Sr$_{2}$Pd$_{4}$PtSn$_{3}$ intermetallic (space group #115) was studied in r2SCAN, where its volume-normalized absorption cross section of a small nanosphere in water (400–700 nm) equals 31 μm²/μm³ and its volume-normalized absorption cross section of a small nanosphere in water (700–1350 nm) equals 6.0 μm²/μm³.